Computed values

| Compound | Functional | Remark | Result |
|---|---|---|---|
| single antimony atom on the (0001) face of magnesium | transition-state theory on PBEsol with r2SCAN+rVV10's prefactor | the same calculation in r2SCAN+rVV10 missed its lab check on barriers; only a scale, as the barrier is under 3 kT | rate per path of hopping in the easiest direction (250 °C) 1.4e+11 s⁻¹; rate per path of hopping in the easiest direction (400 °C) 2.5e+11 s⁻¹ |
| single nitrogen atom on the (0001) face of osmium | transition-state theory on PBEsol with r2SCAN+rVV10's prefactor | the same calculation in r2SCAN+rVV10 missed its lab check on barriers | rate per path of hopping in the easiest direction (25 °C) 7.7e-05 s⁻¹; rate per path of hopping in the easiest direction (100 °C) 0.22 s⁻¹; rate per path of hopping in the easiest direction (250 °C) 1900 s⁻¹; rate per path of hopping in the easiest direction (400 °C) 300000 s⁻¹ |
| lone In ad-atom directly on TaC(100), with no layer in between | transition-state theory on RPBE with r2SCAN+rVV10's prefactor | the same calculation in r2SCAN+rVV10 missed its lab check on barriers | rate per path of hopping in the easiest direction (25 °C) 1.9e+09 s⁻¹; rate per path of hopping in the easiest direction (100 °C) 6.3e+09 s⁻¹; rate per path of hopping in the easiest direction (250 °C) 2.5e+10 s⁻¹ |
| single magnesium atom on the (100) face of aluminum | transition-state theory on RPBE with r2SCAN+rVV10's prefactor | the same calculation in r2SCAN+rVV10 missed its lab check on barriers | rate per path of hopping in the easiest direction (25 °C) 460000 s⁻¹; rate per path of hopping in the easiest direction (100 °C) 1.3e+07 s⁻¹; rate per path of hopping in the easiest direction (250 °C) 5.9e+08 s⁻¹; rate per path of hopping in the easiest direction (400 °C) 4.9e+09 s⁻¹ |
| single iridium adatom supported on monolayer ZrS₂ in the 1T phase | transition-state theory on r2SCAN+rVV10 | this method missed its lab check on barriers; the search for paths was incomplete; the prefactor is assumed, and may be tenfold off | rate per path of hopping in the easiest direction (25 °C) 7400 s⁻¹; rate per path of hopping in the easiest direction (100 °C) 570000 s⁻¹; rate per path of hopping in the easiest direction (250 °C) 8.9e+07 s⁻¹; rate per path of hopping in the easiest direction (400 °C) 1.6e+09 s⁻¹ |
| single Al adatom on 3% biaxially tensile-strained Ir(111) | transition-state theory on RPBE with r2SCAN+rVV10's prefactor | not checked against measurements | rate per path of hopping in the easiest direction (25 °C) 2e+07 s⁻¹; rate per path of hopping in the easiest direction (100 °C) 2.5e+08 s⁻¹; rate per path of hopping in the easiest direction (250 °C) 4.3e+09 s⁻¹; rate per path of hopping in the easiest direction (400 °C) 2.1e+10 s⁻¹ |
| single sodium adatom supported on monolayer HfS₂ in the 1T phase | transition-state theory on HSE06//r2SCAN+rVV10 with r2SCAN+rVV10's prefactor | the same calculation in r2SCAN+rVV10 missed its lab check on barriers; the program warned about an electronic state; may depend on the cell and k-mesh; only a scale, as the barrier is under 3 kT | rate per path of hopping in the easiest direction (250 °C) 1.7e+11 s⁻¹; rate per path of hopping in the easiest direction (400 °C) 3.1e+11 s⁻¹ |
| isolated Ga adatom on clean, distorted cubic TaN(100) | transition-state theory on RPBE with rev-vdW-DF2's prefactor | the same calculation in r2SCAN+rVV10 missed its lab check on barriers; a soft, vacancy-free slab, unlike the real crystal | rate per path of hopping in the easiest direction (25 °C) 2.2e+06 s⁻¹; rate per path of hopping in the easiest direction (100 °C) 3.3e+07 s⁻¹; rate per path of hopping in the easiest direction (250 °C) 7.2e+08 s⁻¹; rate per path of hopping in the easiest direction (400 °C) 4e+09 s⁻¹ |
| a single Zr adatom on monolayer WS2 | transition-state theory on HSE06//r2SCAN+rVV10 with r2SCAN+rVV10's prefactor | the same calculation in r2SCAN+rVV10 missed its lab check on barriers; the adatom is metastable, as it's lower once it enters or rearranges the surface | rate per path of hopping in the easiest direction (25 °C) 31000 s⁻¹; rate per path of hopping in the easiest direction (100 °C) 1.6e+06 s⁻¹; rate per path of hopping in the easiest direction (250 °C) 1.5e+08 s⁻¹; rate per path of hopping in the easiest direction (400 °C) 1.8e+09 s⁻¹ |
| single In atom adsorbed on bare Ge(100) in the p(2×2) asymmetric-dimer reconstruction | transition-state theory on HSE06//r2SCAN+rVV10 with r2SCAN+rVV10's prefactor | the same calculation in r2SCAN+rVV10 missed its lab check on barriers; may depend on the cell and k-mesh; the prefactor is assumed, and may be tenfold off; only a scale, as the barrier is under 3 kT | rate per path of hopping in the easiest direction (400 °C) 1.2e+11 s⁻¹ |
| single magnesium atom on the (100) face of rhodium | transition-state theory on r2SCAN+rVV10 | this method missed its lab check on barriers; the program warned about an electronic state | rate per path of hopping in the easiest direction (25 °C) 3900 s⁻¹; rate per path of hopping in the easiest direction (100 °C) 260000 s⁻¹; rate per path of hopping in the easiest direction (250 °C) 3.2e+07 s⁻¹; rate per path of hopping in the easiest direction (400 °C) 4.5e+08 s⁻¹ |
| single antimony atom on the (100) face of tantalum | transition-state theory on r2SCAN+rVV10 | this method missed its lab check on barriers | rate per path of hopping in the easiest direction (25 °C) 9.7e-23 s⁻¹; rate per path of hopping in the easiest direction (100 °C) 8.9e-16 s⁻¹; rate per path of hopping in the easiest direction (250 °C) 7.8e-08 s⁻¹; rate per path of hopping in the easiest direction (400 °C) 0.0020 s⁻¹ |
| lone Co atom adsorbed on Cl-covered Si(100)-2×1 (two Cl per dimer, one on each Si atom) | transition-state theory on rev-vdW-DF2 with r2SCAN+rVV10's prefactor | the same calculation in r2SCAN+rVV10 missed its lab check on barriers; it lies within the top layers, so is no ordinary adatom; the saddle lies beneath the surface; functionals disagree on its spin | rate per path of hopping in the easiest direction (25 °C) 7.7e-07 s⁻¹; rate per path of hopping in the easiest direction (100 °C) 0.0045 s⁻¹; rate per path of hopping in the easiest direction (250 °C) 90 s⁻¹; rate per path of hopping in the easiest direction (400 °C) 22000 s⁻¹ |
| single niobium atom on the (100) face of silver | transition-state theory on RPBE with r2SCAN+rVV10's prefactor | the same calculation in r2SCAN+rVV10 missed its lab check on barriers | rate per path of hopping in the easiest direction (25 °C) 290 s⁻¹; rate per path of hopping in the easiest direction (100 °C) 29000 s⁻¹; rate per path of hopping in the easiest direction (250 °C) 5.6e+06 s⁻¹; rate per path of hopping in the easiest direction (400 °C) 1e+08 s⁻¹ |
| single Ag adatom on 3% biaxially tensile-strained Pt(111) | transition-state theory on PBEsol | not checked against measurements | rate per path of hopping in the easiest direction (25 °C) 4.3e+09 s⁻¹; rate per path of hopping in the easiest direction (100 °C) 1.4e+10 s⁻¹; rate per path of hopping in the easiest direction (250 °C) 5.7e+10 s⁻¹ |
| lone P ad-atom directly on RuAl(110), with no layer in between | transition-state theory on r2SCAN+rVV10 with rev-vdW-DF2's prefactor | this method missed its lab check on barriers; the program warned about an electronic state; the slab's magnetism may be an artefact | rate per path of hopping in the easiest direction (25 °C) 2e-09 s⁻¹; rate per path of hopping in the easiest direction (100 °C) 4.1e-05 s⁻¹; rate per path of hopping in the easiest direction (250 °C) 3.3 s⁻¹; rate per path of hopping in the easiest direction (400 °C) 1700 s⁻¹ |